Calculated properties

Within HSE06, Al-site Ca adjacent to Al-site Hf in α-aluminum oxide (charge +1, spin 1/2, about C1 symmetry, nucleus: O with 4 Al at 1.84 to 1.98 Å, 2.79 Å from the atom with the most spin) is found to have a net p spin on the atom (in its PAW sphere) of 0.020 electrons.

O-site F adjacent to Hf-site Ga in ordered Hf0.5Zr0.5O2 [Pc] (polar orthorhombic phase, Hf and Zr in alternate (001) planes, charge -1, spin 1/2, on the O site with 2 Hf and 1 Zr at a mean 2.11 Å, about C1 symmetry, nucleus: O with 2 Zr at 2.07 to 2.14 Å and 1 Hf at 2.10 Å, 2.77 Å from the atom with the most spin) was studied in HSE06 (remark: this charge is never the stable one), where its net p spin on the atom (in its PAW sphere) equals 0.017 electrons.

Al-site B adjacent to N-site S in wurtzite aluminum nitride [P6_3mc] (charge 0, spin 1/2, about Cs symmetry, nucleus: N with 1 B at 1.60 Å and 3 Al at 1.90 to 1.93 Å, 1.6 Å from the atom with the most spin, mean of 2 alike) was studied in HSE06 (remark: this charge is never the stable one), where its net p spin on the atom (in its PAW sphere) equals 0.009 electrons.

Within HSE06, Ca on Zr's site next to interstitial H in monoclinic ZrO2 [P21/c] (charge 0, spin 1/2, about C1 symmetry, nucleus: O with 2 Zr at 2.09 to 2.14 Å, 1 O at 2.30 Å and 1 Ca at 2.50 Å, with the most spin) (remark: this charge is never the stable one) is found to have a net p spin on the atom (in its PAW sphere) of 0.542 electrons.

Within HSE06, Hf-site Al adjacent to a vacancy on the O sublattice in orthorhombic hafnia [Pca2_1] (charge +2, spin 1/2, on the O site with 4 Hf at a mean 2.18 Å, about C1 symmetry, nucleus: O with 1 Al at 1.96 Å and 2 Hf at 2.05 to 2.17 Å, 2.38 Å from the atom with the most spin) (remark: the electron may be partly the host's own) is found to have a net p spin on the atom (in its PAW sphere) of 0.160 electrons.

Ga-site Zn adjacent to a vacancy on the Ga sublattice in wurtzite gallium(III) nitride (charge -1, spin 3/2, about C1 symmetry, nucleus: N with 2 Ga at 1.90 Å and 1 Zn at 1.97 Å, with the most spin) was studied in HSE06, where its net p spin on the atom (in its PAW sphere) equals 0.537 electrons.

Within HSE06, B-site Mg adjacent to B-site Mg in hexagonal boron nitride (at the measured lattice, charge -1, spin 1/2, about C1 symmetry, nucleus: N with 3 B at 1.42 to 1.47 Å, 2.45 Å from the atom with the most spin) (remark: this charge is never the stable one) is found to have a net p spin on the atom (in its PAW sphere) of 0.023 electrons.

O-site N adjacent to Y-site Si in bixbyite yttria (charge +3, spin 1/2, on the Y site with 6 O at a mean 2.28 Å, about C1 symmetry, nucleus: O with 1 Si at 1.66 Å and 3 Y at 2.35 to 2.59 Å, 2.61 Å from the atom with the most spin) was studied in HSE06, where its net p spin on the atom (in its PAW sphere) equals 0.015 electrons.

Within HSE06, Ga-site Ca adjacent to a vacancy on the O sublattice in beta-gallium(III) oxide [C2/m] (charge 0, spin 1/2, on the O site with 3 Ga at a mean 1.91 Å and the Ga site with 6 O at a mean 2.00 Å, about C1 symmetry, nucleus: O with 3 Ga at 1.85 to 1.97 Å, 3.28 Å from the atom with the most spin) (remark: this charge is never the stable one) is found to have a net p spin on the atom (in its PAW sphere) of 0.009 electrons.

Within HSE06, Hf on Ge's site next to N on O's site in α-quartz GeO2 [P3121] (charge +1, spin 1, about C1 symmetry, nucleus: N with 1 Ge at 1.90 Å and 1 Hf at 2.35 Å, part of the defect and with the most spin) is found to have a net p spin on the atom (in its PAW sphere) of 1.203 electrons.

Within HSE06, Cr on Ti's site in anatase TiO2 [I41/amd] (charge 0, spin 1, about C2v symmetry, nucleus: O with 1 Cr at 1.89 Å and 2 Ti at 1.95 to 1.99 Å, 1.89 Å from the atom with the most spin, mean of 2 alike) is found to have a net p spin on the atom (in its PAW sphere) of -0.016 electrons.

Within HSE06, Si-site Hf adjacent to Si-site Hf in α-quartz silicon dioxide (charge -1, spin 1/2, about C1 symmetry, nucleus: O with 1 Si at 1.58 Å and 1 Hf at 1.95 Å, 3.7 Å from the atom with the most spin) is found to have a net p spin on the atom (in its PAW sphere) of 0.012 electrons.